Computed values

rhombohedral nickel sulphide(11-20) slab, 14.1 Å film by LDA => work function φ 5.23 eV
trigonal Co2Mn(0001) slab [#164], 17.8 Å film by PBE (remark: doubtful) => work function φ 4.80 eV
tetragonal HfCeN2(110) slab [#123], 9.5 Å film by PBE => work function φ 1.95 eV
lacunar spinel Nb4GaSe8(001) slab, 5.2 Å film by LDA => work function φ 4.98 eV
L12 Cu3Pt(111) slab, 10.8 Å film by PBEsol => work function φ 5.14 eV
orthorhombic NbTaHfC3(010) slab [#44], 4.5 Å film by r2SCAN+D3(BJ) => work function φ 3.10 eV
trigonal Sn4Cu3Au(10-10) slab [#164], 3.6 Å film by PBE => work function φ 4.37 eV
Pt3Al [Pm-3m], (111) surface, 4.5 Å film by PBE => work function φ 5.21 eV
trigonal Zn2EuPAs(11-20) slab [#156], 8.2 Å film by PBEsol => work function φ 3.25 eV
Ti2SiGe, (100) thin film, about 7 Å thick (on the ordered crystal's own axes) by LDA => work function φ 4.18 eV
orthorhombic CuCdGe(010) slab [#46], 12.7 Å film by PBEsol => work function φ 4.38 eV
Mo4SSeTe6, freestanding sheet by PBEsol (remark: doubtful) => work function φ 4.78 eV